the fourth transition state in the aqueous cleavage of the Si-N bond of Si(NH2)2F-NHSiH3 (a cluster model of silicon nitride) by H3PO4 with H3O⁺, 3 further explicit waters, etchant at 1 mol/L, its parts already together, associative path; at this point: H transfer by ωB97M-V/SMD//B3LYP-D4 => Si-N Wiberg bond order (bond to the leaving group) 0.61, intrinsic atomic orbital charge on the central Si 1.80 e, intrinsic atomic orbital charge on the leaving N -1.10 e
the aqueous conversion of [In(C3H2O4)2(H2O)2]⁻ (octahedral, singlet, ligand bound by 4 carboxyl O) to [In(C3H2O4)(C3H3O4)(OH)(H2O)2]⁻ (octahedral, singlet, ligand bound by 3 carboxyl O, protonated at carboxyl O), balanced by liquid water; ligand, in any protonation state: malonate by r2SCAN-D4/SMD//B3LYP-D4 with no outer waters (remark: not checked against measurements; a structure keeps a stray imaginary mode) => standard Gibbs energy change at 25 °C 22.6 kJ/mol
electron-impact ion-pair formation from gas-phase SiCl2(CO) giving SiCl(CO)⁺ and Cl⁻ by ωB97M-V//ωB97X-D3(BJ) (remark: not checked against measurements) => thermochemical threshold energy at 0 K 7.68 eV
TaC (space group Fm-3m), randomly placed O atoms on C sites, 12.0 per 100 lattice sites, or 24% of the C sites by r2SCAN on PBEsol geometries => density of states at the Fermi level 0.31 states/(eV atom)
fcc Ir (space group Fm-3m), Vac_Ir-mediated Si_Ir diffusion, path: the lowest for long-range travel by RPBE => migration barrier 1.58 eV
SiC adsorbed on Al-terminated θ-CuAl2(001) by RPBE//rev-vdW-DF2 (remark: the same calculation in rev-vdW-DF2 missed its lab check) => formation energy (against CH4(g), SiH4(g) and H2(g)) 2.28 eV
LiF(100), reaction Li* + F* + Hacac(g) → Li(acac)* + HF(g) at a top Li atom (originally bonded to 5 F), 1.18 nm² cell by HSE06-D3(BJ)//r2SCAN+rVV10 (remark: not checked against measurements) => reaction energy of the ligand's uptake 0.81 eV
clean Mo(110), reaction MoO2Cl2 → MoO2Cl* + Cl* at a full inhibitor layer of butylamine (bound by BuNH2 → C4H10N* + ½ H2; 5.9 per nm²), less one molecule per cell,, lateral cell area: 1.54 nm² by optB88-vdW//r2SCAN+rVV10 (remark: not checked against measurements; from a constrained structure, not a true saddle; the inhibitors move aside, over an unknown barrier; the top may be a constrained point on the way into the layer) => transition-state energy (relative to the separated reactants) 0.30 eV
clean Ru(0001), Si atom (bonded to 3 Ru of the surface) of reacted SiH2I2 (split into Si (on Ru), 2 × H (on Ru) and 2 × I (on Ru)), adsorbate coverage of 0.99 per nm² by r2SCAN+rVV10 (remark: other products may be lower) => shortest bond length Si-Ru (to the surface) 2.31 Å, longest bond length Si-Ru (to the surface) 2.45 Å, height above the adsorbate-free surface's top heavy atom 1.8 Å
an extra Ni atom in amorphous Al2O3, charge +1, mean over cells by PBEsol on r2SCAN geometries (remark: not checked against measurements; a learned potential made the glass; a lower path may be missing) => barrier to migrate 10 Å from its lowest site 2.18 eV
reaction CoCp(CO)2* + H* → Co(CO)2* + CpH* on Co/Si-terminated CoSi(100) by harmonic transition-state theory on rev-vdW-DF2 (remark: this method missed its lab check on barriers; only an estimate, as no saddle converged) => log10 of the forward rate constant in s⁻¹ (200 °C, per site at unit coverages) 3.0, log10 of the forward rate constant in s⁻¹ (300 °C, per site at unit coverages) 5.0, log10 of the forward rate constant in s⁻¹ (400 °C, per site at unit coverages) 6.5, log10 of the backward rate constant in s⁻¹ (300 °C, per site at unit coverages) 0.8
the reaction NH2NH* → NHNH* + H* on Hf/N-terminated HfN(100) by rev-vdW-DF2 (remark: this method missed its lab check; the program warned about an electronic state) => activation barrier from the adsorbed reactant 1.02 eV
B2 LuZn (space group Pm-3m), r2SCAN structure by LAK + Boltzmann transport with a constant mean free path (remark: not checked against measurements) => transverse orbital magnetoresistance Δρ/ρ (averaged over three axes, with field times mean free path at 100 T nm) 1.3 %, transverse orbital magnetoresistance Δρ/ρ (averaged over three axes, with field times mean free path at 1000 T nm) 22 %, longitudinal orbital magnetoresistance Δρ/ρ (averaged over three axes, with field times mean free path at 100 T nm) 0.25 %, longitudinal orbital magnetoresistance Δρ/ρ (averaged over three axes, with field times mean free path at 1000 T nm) 5.0 %
reactant complex of the gas-phase ligand exchange Ir(acac)(cod) + BH3 → IrH(cod) + BH2OC(CH3)(CHC(CH3)(O)), singlet; acac: acetylacetonate, cod: 1,5-cyclooctadiene by PW6B95-D3(BJ)//ωB97X-D3(BJ) (remark: not checked against measurements) => enthalpy at 298 K relative to the separated reactants -56.2 kJ/mol
gaseous C4F10, name: decafluorobutane by ωB97M-V//ωB97X-D3(BJ) (remark: not checked against measurements) => adiabatic electron affinity (the anion is much stretched) 0.03 eV, anion vertical detachment energy (the anion is much stretched) 3.13 eV
Si–Si oxidation in SiH2(OH)–SiH2OH (Si cluster model) by CH3COOOH(aq), explicit solvation by 3 extra waters, 1 molar etchant, oxidation in more than one elementary step by PBE0-D3(BJ)/SMD//B3LYP-D4 (remark: this method missed its lab check) => Gibbs energy of the reactant complex relative to the separated reactants (25 °C) 13.9 kJ/mol, Gibbs energy of the first transition state relative to the separated reactants (Si-O forms and 2 H transfers, 25 °C) 56.3 kJ/mol, Gibbs energy of the intermediate relative to the separated reactants (adduct, 25 °C) 54.5 kJ/mol, Gibbs energy of the second transition state relative to the separated reactants (Si-O forms, Si-Si breaks and O-O breaks, 25 °C) 60.7 kJ/mol, Gibbs energy of the product complex relative to the separated reactants (25 °C) -542.9 kJ/mol
reaction cyclo[CH(SiH)CHCHCHCH]* → (Cp)* + SiH* on Ni/Si-terminated NiSi(010) (axes b < a < c) by harmonic transition-state theory on rev-vdW-DF2 (remark: this method missed its lab check on barriers) => log10 of the forward rate constant in s⁻¹ (200 °C) 6.8, log10 of the forward rate constant in s⁻¹ (300 °C) 8.0, log10 of the forward rate constant in s⁻¹ (400 °C) 8.9, log10 of the backward rate constant in s⁻¹ (300 °C, per site at unit coverages) 5.7
InGaZnO4 (space group P2/m), oxygen self-interstitial (O_i), Ga and Zn ordered in rows, charge -1, spin 1/2, about Cs symmetry, nucleus: O with 1 Ga at 1.96 Å and 3 In at 2.12 to 2.34 Å, 4.45 Å from the atom with the most spin by PBEsol on HSE06 geometries (remark: this charge is never the stable one; the state is in doubt) => isotropic ¹⁷O hyperfine coupling a -27.5 MHz, axial ¹⁷O hyperfine coupling b (A∥ = a + 2b) -13.8 MHz, quadrupole coupling eQVzz/h of ¹⁷O 1.27 MHz, net spin on the atom (in its Voronoi cell) 0.085 electrons
non-crystalline In–Ga–Zn oxide with [In]:[Ga]:[Zn] = 2:1:2, O atom (neighbours Ga at 1.85 Å (which has 3 O), Zn at 2.13 Å (5 O), Zn at 2.14 Å (5 O), In at 2.26 Å (5 O); 2.87 Å from the defect) at an O vacancy (charge +1; the missing O was bonded to 2 In, 1 Ga and 1 Zn; nearest metals Ga at 1.8 Å, Zn at 1.9 Å, In at 2.7 Å, In at 2.7 Å and Zn at 3.3 Å) by r2SCAN (remark: not checked against measurements; a learned potential made the glass; this form is never the stable one in HSE06) => isotropic ¹⁷O hyperfine coupling -30.9 MHz, principal ¹⁷O hyperfine value (smallest in size) -22.1 MHz, principal ¹⁷O hyperfine value (middle in size) -22.4 MHz, principal ¹⁷O hyperfine value (largest in size) -48.3 MHz
amorphous Si3N4 with 4.3 NH2 and 4.3 NH per nm², reaction [C4H8O]* + Ru(PhEt)(Et-chd) → [C4H8O]Ru(PhEt)* + Et-chd (Ru(PhEt)(Et-chd) = (1-ethyl-1,4-cyclohexadiene)(ethylbenzene)ruthenium) at a full inhibitor layer of butanal (bound by butanal → C4H8O*; 0.9 per nm²), 1.16 nm² cell, gas at 10 Pa by transition-state theory on HSE06-D3(BJ)//r2SCAN+rVV10 (remark: not checked against measurements; a spectator ligand has slipped on or left its metal; from a constrained structure, not a true saddle; its edge-sharing tetrahedra may be unusually reactive; one patch of a glass that a learned potential made; the constraint may raise the top; the slab has a lower form; with estimated vibrations) => log10 of the rate constant of the reaction from the adsorbed state in s⁻¹ (250 °C) -22.3
surface-bound CH3NH on silicon-terminated C54-TiSi2(111) by rev-vdW-DF2 (remark: this method missed its lab check) => formation energy (against CH4(g), NH3(g) and H2(g)) 0.08 eV
gaseous Zn2(C5Me5)2 in the saturated vapor over solid Zn2(C5Me5)2, molecular solid, space group: P-1, formula units per primitive cell: 2 by rev-vdW-DF2 (remark: this method missed its lab check on differences between like compounds; melting and decomposition are ignored; this method overstates metal-organics' vapor pressures, on average over tenfold; a very soft mode may overstate the entropy and pressure; this functional's sublimation energies depend on the pseudopotentials) => mole fraction (at the temperature where the vapor pressure is 1 Torr) 1
Sc-doped antipolar orthorhombic Pbca Hf0.5Zr0.5O2 with 6.25% Sc on the cation sites and 1.56% charge-compensating O vacancies on the O sites, polar-phase (001) in-plane lattice, ε_∥ = +1%, this phase in its lowest-energy epitaxial orientation, single quasirandom Hf15Zr15Sc2O63 supercell by r2SCAN+rVV10 (remark: not checked against measurements) => calculated band gap (counting any defect levels) 3.98 eV
an isolated pair of neutral Xe and Tl atoms, lowest electronic state found by scalar-relativistic r2SCAN => highest occupied orbital energy (2.6 Å apart) -2.63 eV, highest occupied orbital energy (2.8 Å apart) -2.67 eV, highest occupied orbital energy (3 Å apart) -2.72 eV, highest occupied orbital energy (3.25 Å apart) -2.77 eV, highest occupied orbital energy (3.5 Å apart) -2.81 eV
rocksalt-structured Al0.75Sc0.25N with substitutional Hf (6.25% of cation sites) and charge-compensating cation vacancies (2.08% of cation sites), zero pressure, one Al32Sc12Hf3N48 SQS by HSE06 on r2SCAN+rVV10 geometries (remark: this method missed its lab check) => calculated band gap (counting any defect levels) 2.29 eV
the aqueous cleavage of the Ge-Si bond of GeF3-SiH3 (a cluster model of SiGe) by F⁻, 3 further explicit waters, etchant at 1 mol/L, associative path by ωB97M-V/C-PCM//B3LYP-D4 (remark: this method missed its lab check; the change with temperature is unreliable; ωB97M-V's barriers for Ge and SiGe are far above those from measured etch rates) => log10 of the Eyring rate per bond in s⁻¹ (80 °C, 1 mol/L of etchant) -10.6
fcc Al(111) with one surface Al vacancy per cell, slab cell with in-plane area A = 111 Å^2 by r2SCAN (remark: not checked against measurements) => fraction of reflected electrons that keep their in-plane wavevector 0.73, fraction of electrons reflected into another band 0.05
gaseous GeH(OH)2, name: hydridodihydroxogermanium by ωB97M-V without VV10//ωB97X-D3(BJ) (remark: not checked against measurements) => mean static electronic polarizability 6.39 Å³
interstitial H near the a-ZrO2/a-Al2O3 interface, 3.3 Å deep in the amorphous ZrO2 measured from interface #1, number of bonds: 1 to O for charge +1 e, 2 to Zr for charge -1 e by HSE06 (remark: one site in one model; shallow levels aren't counted) => stable charge with the Fermi level at the VBM of amorphous ZrO2 1 e, stable charge with the Fermi level at the CBM of amorphous ZrO2 -1 e
N on O's site in amorphous In-Ga-Zn oxide (In:Ga:Zn = 1:4:1), at an O site originally bonded to Ga at 1.82 Å, Ga at 1.83 Å, Zn at 2.02 Å, Fermi level at the conduction band minimum, against ½N2 and ½O2 by HISS (remark: a learned potential made the glass; not checked against measurements, and a related check on crystals missed; a single hole may be bound too weakly; one site in one model) => formation energy (charge 0) 4.40 eV
zinc-blende CdS (space group F-43m), substitutional tungsten on the cadmium site (W_Cd) by HSE06 (remark: spin-orbit coupling matters here, and is left out; less sure for a partly filled d or f shell) => transition level above valence band (+2/+1) 1.79 eV, transition level below conduction band (+2/+1) 0.32 eV
gaseous Si(OtBu)3⁺, singlet, cation of: tris(tert-butoxo)silicon by ωB97X-D3(BJ) => Hirshfeld charge on the Si atom 0.75 e, Hirshfeld charge on each tert-butoxo ligand 0.09 e